Compound; Symmetry; Method; Result
NaSCN; Pnma; r2SCAN; "ion-clamped dielectric constant 2.67; frequency of the softest optical mode at the Brillouin-zone center 39 cm-1; maximum zone-center phonon frequency with LO-TO splitting 2139 cm-1; mean wavenumber of the polar vibrational modes 177 cm-1"
KIO3; R3c; r2SCAN; "ion-clamped dielectric constant 3.29; frequency of the softest optical mode at the Brillouin-zone center 32 cm-1; maximum zone-center phonon frequency with LO-TO splitting 811 cm-1; mean wavenumber of the polar vibrational modes 59 cm-1"
KNaAl2Te4; I-4; r2SCAN; ion-clamped dielectric constant 5.35
LiCaSb; Pnma; r2SCAN; ion-clamped dielectric constant 9.06
NbO₂Cl; P2₁/m; r2SCAN; ion-clamped dielectric constant 4.96
hexagonal delafossite CuScO₂; -; r2SCAN; "ion-clamped dielectric constant 5.50; frequency of the softest optical mode at the Brillouin-zone center 52 cm-1; maximum zone-center phonon frequency with LO-TO splitting 747 cm-1"
CsAsTeO₆; P312; r2SCAN; "ion-clamped dielectric constant 2.94; frequency of the softest optical mode at the Brillouin-zone center 54 cm-1; maximum zone-center phonon frequency with LO-TO splitting 744 cm-1"
ScI₃Cl₂; C2/c; r2SCAN; ion-clamped dielectric constant 4.73
Na₂HPO₄; Pmn2₁; r2SCAN; "ion-clamped dielectric constant 2.09; frequency of the softest optical mode at the Brillouin-zone center 84 cm-1; maximum zone-center phonon frequency with LO-TO splitting 3125 cm-1; mean wavenumber of the polar vibrational modes 218 cm-1"
MoO₂F₂; Cc; r2SCAN; "ion-clamped dielectric constant 3.02; frequency of the softest optical mode at the Brillouin-zone center 48 cm-1; maximum zone-center phonon frequency with LO-TO splitting 1034 cm-1; mean wavenumber of the polar vibrational modes 93 cm-1"
K₂Te₂; P6̄2m; r2SCAN; ion-clamped dielectric constant 4.36
epsilon-VO(PO₄); Cc; r2SCAN; "ion-clamped dielectric constant 4.25; frequency of the softest optical mode at the Brillouin-zone center 107 cm-1; maximum zone-center phonon frequency with LO-TO splitting 1203 cm-1; mean wavenumber of the polar vibrational modes 347 cm-1"